Compound; Symmetry; System; Method; Remark; Result
bare Pt(111); -; ordered monolayer of the sulfonic acid C12H26O3S (R-SO3H → RSO3* + ½ H2, R = dodecyl), 4.28 molecules per nm², 2 per cell; r²SCAN+rVV10 on rev-vdW-DF2 geometries; "this kind of calculation missed its lab check; such changes were mostly too negative; includes a rearrangement of the surface"; ΔΦ -2.67 eV
w-AlN; -; Zr_Al–Zr_Al complex, charge -1, spin 1/2, about Cs symmetry, nucleus: Al with 4 N at 1.80 to 1.92 Å, 3.2 Å from the atom with the most spin, mean of 2 alike; hybrid DFT (HSE06); -; "²⁷Al nuclear quadrupole coupling constant (NQCC) -5.01 MHz; η 0.68; Voronoi atomic spin population ρ 0.007 electrons; s-orbital spin population in the atom's PAW sphere 0.002 electrons; l = 1 component of the spin population in the atom's PAW sphere 0.002 electrons; atomic d spin population ρd (PAW sphere) 0.001 electrons"
ligand-exchange pathway from PtHCl(CO)2 + SiH4 to PtH2(CO)2 + SiH3Cl in the gas phase; -; -; ωB97X-D3(BJ); -; "Pt–Cl bond distance (reacting bond, first reactant) 2.29 Å; Mayer bond order in reactant 1 of the Pt–Cl bond involved in the reaction 0.80; Hirshfeld charge q_Pt in reactant 1 0.22 e; separation between the Si and H atoms of the second reactant's reacting bond 1.48 Å; Mayer bond index for the Si-H bond that reacts in the second reactant 0.96; q(Si) (Hirshfeld, second reactant) 0.29 e"
one-third dissociated H2S monolayer on zinc-blende ZnS(110) (one molecule per surface Zn, fragments SH and H); -; "band of the wag of SH2 bonded to Zn (mixed with the rock of SH2 bonded to Zn; the higher in wavenumber of 2 such; 2 modes per cell) at the reacting site before the step S-H* + MoO2Cl2 → S-MoO2Cl* + HCl, simulation cell of 1.2 nm²"; rev-vdW-DF2; -; ω_harm (intensity-weighted mean) 626 cm^-1
wurtzite GaN; P6_3mc, No. 186; B_Ga–Mn_Ga complex, charge 0, spin 2, about C1 symmetry, nucleus: Ga with 4 N at 1.95 to 1.96 Å, 3.18 Å from the atom with the most spin; PBEsol on HSE06 geometries; the isotropic part lacks core polarization; "isotropic hyperfine parameter a(⁶⁹Ga) 16.2 MHz; ⁶⁹Ga anisotropic hyperfine parameter b (A∥ = a + 2b) 0.82 MHz"
amorphous indium gallium zinc oxide with an atomic ratio of In:Ga:Zn = 1:1:4; -; "Zn atom (bonded to 5 O; to 4 O without the defect; 2.73 Å from the defect) at interstitial H (charge -1; as a hydroxyl; nearest metals Zn at 2.5 Å, Zn at 2.5 Å, In at 2.7 Å, Zn at 2.7 Å and Zn at 2.8 Å)"; LAK on r²SCAN geometries; "such values missed their lab check; a learned potential made the glass; metals trap two of the electrons, and in HSE06 such forms are almost never as stable as charge +1; includes a lasting rearrangement of the glass"; ⁶⁷Zn C_Q 18.3 MHz
alpha-Al2O3; R-3c; La on Al's site next to interstitial H, charge 0, spin 1/2, about C1 symmetry, nucleus: O with 4 Al at 1.85 to 1.98 Å and 1 H at 2.08 Å, 2.08 Å from the atom with the most spin; PBEsol on HSE06 geometries; this charge is never the stable one; "¹⁷O hyperfine coupling (Axx + Ayy + Azz)/3 -33.0 MHz; A_dip(¹⁷O) (A∥ = A_iso + 2A_dip) -8.41 MHz; ¹⁷O quadrupole coupling constant 2.04 MHz; Voronoi atomic spin population ρ 0.049 electrons"
amorphous Ga-Zn-O with Ga:Zn = 1:5; -; "14 non-hydroxyl O atoms (those within 4 Å of the defect) at an O vacancy holding two H (charge +2; as one H on metal and a hydroxyl; the missing O was bonded to 4 Zn; nearest metals Zn at 1.9 Å, Zn at 1.9 Å, Zn at 2.3 Å, Zn at 2.9 Å and Zn at 3.1 Å)"; DFT (r2SCAN); "not checked against measurements; a learned potential made the glass; without the cell's charged background, about 0.2 eV higher per unit of positive charge"; mean O 1s binding energy shift in the initial-state approximation, relative to the same atoms without the defect 0.17 eV